Relaxed structures from a DFT study of S on N's site next to interstitial H in BN (F-43m)

They can include metastable forms, forms that only their symmetry keeps from distorting, and reference structures, such as a clean host or a free molecule. Many lattices were held, and may come from another functional. Learned potentials proposed many of the starting structures, and made any amorphous part.

A supercell with the defect (108 B, 1 H, 107 N and 1 S atoms, charge +1, net moment 1 μB), relaxed in HSE06:
217
Lattice="0 10.8294 0 -10.8294 0 0 0 0 10.8294" pbc="T T T"
B -7.218 0.01 0.009
B -3.62 0.009 0.008
B -0.015 0.04 0.035
B -9.025 1.814 0.006
B -5.415 1.807 0.002
B -1.814 1.816 0.008
B -3.612 3.61 0.002
B -0.002 3.607 0.007
B -9.023 5.391 0.035
B -1.815 5.414 0.008
B -7.196 7.219 0.035
B -3.619 7.22 0.006
B -5.412 9.026 0.007
B -1.845 9.039 0.035
B -0.05 7.226 0.068
B -9.031 9.075 0.068
N -9.931 0.921 0.918
N -6.316 0.906 0.903
N -2.713 0.908 0.908
N -8.12 2.71 0.902
N -4.513 2.708 0.902
N -0.906 2.711 0.907
N -9.927 4.5 0.919
N -6.317 4.512 0.9
N -2.711 4.512 0.903
N -8.12 6.315 0.916
N -4.515 6.316 0.902
N -0.932 6.319 0.934
N -9.941 8.136 0.936
N -6.305 8.123 0.919
N -2.726 8.126 0.918
N -4.516 9.931 0.907
N -0.915 9.94 0.919
N -8.124 9.957 0.934
B -9.026 0.02 1.824
B -5.415 0.004 1.807
B -1.814 0.009 1.816
B -7.217 1.808 1.804
B -3.612 1.807 1.807
B -0.004 1.814 1.814
B -9.024 3.603 1.812
B -5.413 3.608 1.802
B -1.809 3.61 1.807
B -7.215 5.41 1.81
B -3.613 5.412 1.804
B -0.007 5.41 1.817
B -9.026 7.221 1.821
B -5.408 7.219 1.812
B -1.825 7.221 1.824
B -7.215 9.032 1.817
B -3.619 9.029 1.814
B -0.013 9.037 1.828
N -8.12 0.91 2.711
N -4.512 0.903 2.707
N -0.906 0.906 2.713
N -9.927 2.706 2.709
N -6.314 2.705 2.702
N -2.708 2.707 2.707
N -8.119 4.508 2.706
N -4.51 4.509 2.702
N -0.906 4.508 2.709
N -9.929 6.315 2.712
N -6.313 6.314 2.706
N -2.715 6.315 2.711
N -8.12 8.125 2.712
N -4.511 8.123 2.709
N -0.911 8.126 2.718
N -9.93 9.936 2.718
N -6.313 9.931 2.709
N -2.711 9.93 2.713
B -7.213 0.006 3.605
B -3.61 0.002 3.611
B -0.003 0.007 3.614
B -9.022 1.806 3.604
B -5.411 1.804 3.605
B -1.807 1.805 3.611
B -7.214 3.602 3.601
B -3.609 3.606 3.605
B -0.002 3.602 3.604
B -9.022 5.406 3.603
B -5.407 5.409 3.601
B -1.811 5.408 3.605
B -7.211 7.218 3.603
B -3.611 7.217 3.604
B -0.005 7.217 3.608
B -9.022 9.03 3.608
B -5.407 9.027 3.604
B -1.812 9.027 3.614
N -9.926 0.91 4.508
N -6.311 0.901 4.508
N -2.706 0.901 4.514
N -8.117 2.695 4.498
N -4.507 2.702 4.507
N -0.903 2.704 4.511
N -9.927 4.496 4.497
N -6.306 4.502 4.497
N -2.706 4.506 4.508
N -8.115 6.31 4.504
N -4.5 6.312 4.498
N -0.907 6.31 4.505
N -9.925 8.12 4.511
N -6.301 8.122 4.497
N -2.715 8.121 4.508
N -8.115 9.932 4.505
N -4.509 9.928 4.511
N -0.903 9.928 4.517
B -9.016 0.023 5.393
B -5.406 0.002 5.409
B -1.806 0.001 5.416
B -7.21 1.802 5.404
B -3.607 1.802 5.411
B -0.001 1.807 5.412
B -9.018 3.584 5.389
B -5.406 3.601 5.405
B -1.807 3.601 5.409
B -7.201 5.396 5.386
B -3.607 5.405 5.404
B -0.004 5.383 5.384
B -9.017 7.212 5.39
B -5.389 7.213 5.389
B -1.828 7.211 5.393
B -10.828 9.023 5.401
B -7.188 9.029 5.384
B -3.612 9.025 5.412
N -8.114 0.908 6.312
N -4.508 0.9 6.314
N -0.903 0.905 6.318
N -9.925 2.704 6.313
N -6.305 2.695 6.306
N -2.705 2.703 6.314
N -8.108 4.464 6.268
N -4.5 4.5 6.306
N -0.905 4.502 6.311
N -9.923 6.276 6.28
N -6.269 6.303 6.268
N -2.713 6.309 6.312
N -8.08 8.118 6.28
N -4.509 8.12 6.313
N -0.924 8.112 6.297
N -9.916 9.949 6.297
N -6.307 9.93 6.311
N -2.71 9.927 6.318
B -0.113 7.078 7.103
B -8.883 9.138 7.102
B -7.19 0.026 7.215
B -3.615 0.004 7.22
B -0.006 0.023 7.223
B -9.02 1.809 7.215
B -5.403 1.803 7.215
B -1.809 1.81 7.22
B -7.201 3.584 7.203
B -3.608 3.598 7.215
B 0 3.606 7.216
B -8.994 5.341 7.151
B -5.389 5.396 7.203
B -1.83 5.385 7.215
B -7.146 7.189 7.151
B -3.614 7.215 7.215
B -5.411 9.024 7.216
B -1.828 9.03 7.223
N -7.935 6.13 7.92
N -9.928 0.909 8.124
N -6.305 0.911 8.121
N -2.722 0.917 8.124
N -8.116 2.705 8.118
N -4.504 2.699 8.12
N -0.902 2.71 8.123
N -9.914 4.516 8.118
N -6.274 4.469 8.109
N -2.716 4.5 8.121
N -4.51 6.312 8.118
N -0.933 6.283 8.12
N -6.321 8.109 8.118
N -2.714 8.123 8.124
N -4.515 9.927 8.123
N -8.088 9.958 8.12
N -0.957 9.982 8.135
S -9.949 8.144 8.153
H -8.52 6.714 8.538
B -9.026 0.027 9.032
B -5.411 0.005 9.028
B -1.845 0.041 9.035
B -7.213 1.809 9.025
B -3.615 1.81 9.026
B -0.004 1.815 9.03
B -9.018 3.609 9.023
B -5.396 3.591 9.02
B -1.81 3.606 9.028
B -7.159 5.354 8.994
B -3.614 5.408 9.025
B -0.005 5.4 9.034
B -5.414 7.213 9.023
B -1.832 7.222 9.032
B -7.205 9.03 9.034
B -3.62 9.029 9.03
B -0.158 9.183 9.153
B -9.186 7.382 9.489
N -8.121 0.909 9.93
N -4.516 0.907 9.93
N -0.914 0.92 9.937
N -9.926 2.712 9.928
N -6.314 2.707 9.926
N -2.711 2.711 9.93
N -8.119 4.517 9.916
N -4.511 4.509 9.926
N -0.905 4.51 9.931
N -6.322 6.314 9.916
N -2.714 6.316 9.93
N -4.517 8.121 9.928
N -6.315 9.93 9.931
N -2.725 9.939 9.937
N -9.986 6.285 10.038
N -0.953 8.14 9.969
N -8.089 8.181 10.038
N -9.945 9.978 9.969
B -7.216 3.61 10.828
B -5.415 5.411 10.828
